First-principles data

Mg4Sc6HfZr (space group I4/mmm, no. 139) / HISS / atomic volume 23.8 Å^3/atom
WMoRuCu (space group Pmm2, no. 25), pressurized to 5 GPa / LDA / calculated E_g 0.00 eV